Simulation summary

compound & space group & case & functional & result \\
\hline
TaNbP2 & Imm2, orthorhombic & - & PET-OMat-S+D3(BJ) (machine-learned potential) & wavenumber of the lowest-lying optical phonon at the Brillouin zone centre (negative if imaginary) 162.6 cm⁻¹ \\
HgSbS2 & P3m1, trigonal & cell parameters taken from HgSbSe2 & DFT (PBE) & calculated bandgap 0.00 eV \\